DFT results

[vdW-DF3-opt1] BeHgS2 (Pmn21, no. 31), (100) face, 7.4 Å film: ionisation energy = 6.3 eV
[HISS+SOC] PoBiBr (P3m1), sheet, 3 layers (remark: doubtful: the gap is so narrow that the bands may be crossed or inverted): theoretical E_g (direct) = 0.067 eV
[PBEsol] CsTe2O6 (Fd-3m, no. 227), neutral Xe interstitial, 36-atom cell: DOS within ~0.4 eV of E_F = 0.033 states/eV per atom
[r2SCAN] SrVZnF6 (P312, no. 149), neutral Cu interstitial, 27-atom cell: largest displacement of a host atom = 1.931 Å
[r2SCAN+rVV10] Zr2BN (Cmcm, no. 63), (001) face, 12.7 Å film: DOS within ~0.2 eV of E_F = 0.346 states/eV per atom
[r2SCAN] Y2RhGa6 (P-3, no. 147), neutral Rh-on-Y antisite, 27-atom cell, from the pure elements: defect formation energy = 1.9 eV
[PET-OMat-S+D3(BJ) (machine-learned potential)] Ga3Al4P7 (R3, no. 146), neutral Al monovacancy (site 1 of 2), 28-atom cell, from the pure elements: defect formation energy = 5.1 eV
[HSE06] Zr2N2O (I4/mmm, no. 139), (100) face, 10.0 Å film: electron affinity χ = 2.1 eV
[PBEsol+DMFT] Mn3Ir2Se8 (C2/m) (remark: not the ground state): max. long-lived d moment (PM state) = 4.403 Bohr magnetons, largest instantaneous d-shell magnetic moment = 4.454 Bohr magnetons
[r2SCAN] Hf3IrAu2Al3 (P-62m, no. 189), (10-10) face, 11.6 Å film: surface energy = 2.0 J/m²
[MACE-MPA-0 (machine-learned potential)] Ti6Co7 (R-3m): E_f = -0.3 eV/atom
[r2SCAN] Ca4In3 (R-3, no. 148), (11-20) face, 14.5 Å film: electron work function = 2.9 eV
[HSE12s] Lu4Hf3O12 (P-1, no. 2): theoretical E_g (direct) = 6.503 eV
[HISS] ScInAlN3 (C2/c, no. 15), (010) face, 9.3 Å film: theoretical band gap = 1.2 eV
[PET-OMat-S (machine-learned potential)] Lu4C3 (I-43d): E_f = -0.4 eV/atom
[LDA] MgZrPdAg (F-43m, no. 216), (110) face, 4.6 Å film: DOS within ~0.2 eV of E_F = 1.002 states/eV per atom
[PET-MAD-S 1.6+D3(BJ) (machine-learned potential)] Cu2HgGeS2Se2 (Fmm2, no. 42): lowest zone-centre optic mode frequency (negative when imaginary) = 38.31 cm-1
[r2SCAN] Cd4ZnS4Te (Imm2, no. 44), (010) face, 8.3 Å film: ionisation energy = 5.3 eV
[PBEsol] Ga4Al3N7 (Cm, no. 8), neutral Ga monovacancy (site 4 of 4), 28-atom cell, from the pure elements: defect formation energy = 7.6 eV
[SCAN+rVV10] Na3Bi (P-3c1, no. 165), substitutional Ge impurity at the Bi site, 1 in 6 (remark: doubtful: it includes the strain energy of another functional's geometry): ΔE_sub = 1.8 eV
[HSE06] Sc4AgCu2Ga (R-3m, no. 166), (10-10) face, 6.7 Å film: theoretical band gap = 0.0 eV
[PET-OMat-S (machine-learned potential)] HfTiO4 (Pnc2), Sc substituting for Ti, 1 in 4: ΔE_sub = 1.0 eV
[PBE0] MgCd3S4 (P3m1, no. 156): theoretical widest gap in the density of states around E_F = 3.208 eV, theoretical HOMO-LUMO gap = 3.208 eV
[r2SCAN] ScFe6Sn6 (P6/mmm, no. 191), substitutional Ga impurity at the Sn site (site 3 of 3), 1 in 18: DOS within ~0.4 eV of E_F = 0.473 states/eV per atom, near-E_F spin polarization = -18.02 %, total spin magnetic moment of the cell = 42.92 Bohr magnetons, largest on-site spin moment = 2.690 Bohr magnetons
[HISS] BaCoO3 (Cmcm, no. 63), (010) face, 9.6 Å film: theoretical band gap = 2.8 eV
[r2SCAN] Pt2Pd (I4/mmm, no. 139), neutral Pd monovacancy, 27-atom cell: mean radial displacement of the defect's first coordination shell (positive outward) = -0.054 Å, largest displacement of a host atom = 0.066 Å
[PBEsol+DMFT] VRh (P4/mmm, no. 123): max. long-lived d moment (PM state) = 0.392 Bohr magnetons, largest instantaneous d-shell magnetic moment = 1.922 Bohr magnetons, quasi-particle mass in units of the bare band mass = 1.371
[WC] Pt4Cu5 (I4/mmm, no. 139), (001) face, 3.8 Å film (remark: doubtful: it includes the strain energy of another functional's geometry): surface energy = 2.4 J/m²
[PBEsol] K2LiScCl6 (I4/m, no. 87), (100) face, 13.8 Å film: ionisation energy = 7.0 eV
[HSE06] WCoGe (P-62m), (10-10) surface, 15.6 Å film: total magnetic moment per atom = 0.6 μ_B/atom
[HSE06] Fe3Ga2SiGe3 (Cmcm): theoretical band gap = 0.0 eV
[HSE06] Al5P4Sb (I-4, no. 82), (100) face, 8.8 Å film: ionisation energy = 5.0 eV